SiCl₂ on Ru/Si-terminated CsCl-type RuSi(110) precovered with 14.4 Si atoms per square nanometre, surface cell area 0.97 nm² / rev-vdW-DF2 (remark: the surface itself rearranges) / shortest bond from adsorbate Si to surface Si: 2.32 Å / intramolecular Cl–Si bond length of the adsorbed species: 2.08 Å